Simulation summary

lutetium monohydride (space group #166) by GGA-PBEsol -> enthalpy of formation -0.46 eV per atom
RbBi(IO3)4 (space group Cc) by r2SCAN+rVV10 -> enthalpy of formation -0.71 eV per atom
Be2GeO4 (space group #2) by HSE -> enthalpy of formation -2.35 eV per atom
Ho3O4Cl (space group #12) by r2SCAN+D4 -> enthalpy of formation -3.78 eV per atom